Computed values

H interstitial near where Al2O3 meets the (110) face of In0.5Ga0.5As, 0.1 Å into the amorphous Al2O3 from interface 2, the lower (110) face of In0.5Ga0.5As against Al2O3, bonded to 1 As at charge +1, bonded to 1 As at charge -1; HISS (remark: one site in one model; shallow levels aren't counted); thermodynamically stable charge state for EF at the In0.5Ga0.5As valence band maximum: 1 e; equilibrium charge state with EF at the conduction band edge of In0.5Ga0.5As: -1 e